Simulation summary

PBEsol on HSE06 geometries gives the Fe–Mg complex (Fe_Ga–Mg_Ga) in GaN (gallium mononitride) (charge -1, spin 5/2, about Cs symmetry, nucleus: Mg with 4 N at 2.03 to 2.05 Å, part of the defect, 3.16 Å from the atom with the most spin) a Voronoi spin population of the atom of 0.013 electrons.
r2SCAN on HSE06 geometries gives the B–Be complex (B_C–Be_Si) in 4H-carborundum (4H polytype, charge 0, spin 1/2, on the hexagonal site of Si and the quasi-cubic site of C, about Cs symmetry, nucleus: C with 1 Be at 1.82 Å and 3 Si at 1.86 to 1.88 Å, 3.19 Å from the atom with the most spin, mean of 2 alike) (remark: this charge is never the stable one; probably depends on the cell's size) a Voronoi spin population of the atom of 0.067 electrons.
HSE06 hybrid DFT predicts that B on Si's site next to interstitial F in zinc-blende SiGe (F-43m) (an ordered alloy, charge -1, spin 1/2, about C3v symmetry, nucleus: Si with 4 Ge at 2.39 to 2.40 Å, 5.55 Å from the atom with the most spin, mean of 3 alike) (remark: this charge is never the stable one; probably depends on the cell's size) has a Voronoi spin population of the atom of 0.024 electrons, a Ns↑ − Ns↓ in the atom's PAW sphere of 0.004 electrons and a net p-electron spin within the atom's projector augmented-wave sphere of 0.008 electrons.
HSE06 hybrid DFT predicts that the C–Y complex (C_O–Y_Hf) in ordered Hf0.5Zr0.5O2 (Pc) (polar orthorhombic phase, Hf and Zr in alternate (001) planes, charge 0, spin 1/2, on the O site with 2 Hf and 2 Zr at a mean 2.19 Å, about C1 symmetry, nucleus: Y with 7 O at 2.16 to 3.02 Å and 1 C at 2.61 Å, part of the defect, 2.61 Å from the atom with the most spin) (remark: this charge is never the stable one) has a Voronoi spin population of the atom of 0.027 electrons, a Ns↑ − Ns↓ in the atom's PAW sphere of 0.002 electrons, a net p-electron spin within the atom's projector augmented-wave sphere of 0.016 electrons, an atomic d spin population ρd (PAW sphere) of 0.021 electrons and a f-projected spin magnetization within the atom's PAW sphere of 0.005 electrons.
PBEsol on HSE06 geometries gives Tc at the Hf position in monoclinic HfO₂ (charge 0, spin 3/2, about C1 symmetry, nucleus: Hf with 7 O at 2.04 to 2.22 Å, 3.17 Å from the atom with the most spin) a Voronoi spin population of the atom of 0.005 electrons.
r2SCAN on HSE06 geometries predicts that C on Al's site next to Ge on Al's site in α-Al2O3 (R-3c) (charge +1, spin 1/2, about C3 symmetry, nucleus: C with 3 O at 1.39 Å, part of the defect and with the most spin) has a Voronoi spin population of the atom of 0.685 electrons.
PBEsol on HSE06 geometries gives the Cl–Ta complex (Cl_O–Ta_Zr) in monoclinic zirconium(IV) oxide (charge 0, spin 1, on the O site with 3 Zr at a mean 2.09 Å, about C1 symmetry, nucleus: Zr with 7 O at 2.05 to 2.28 Å, 3.19 Å from the atom with the most spin) a Voronoi spin population of the atom of 0.078 electrons.
DD-PBE0 on HSE06 geometries gives Ti-site Co (Co_Ti) in antiferrodistortive strontium titanium trioxide (charge 0, spin 1/2, about C1 symmetry, nucleus: Ti with 6 O at 1.89 to 2.04 Å, 3.89 Å from the atom with the most spin) (remark: some of the distortion may be the host's own) a Voronoi spin population of the atom of -0.002 electrons.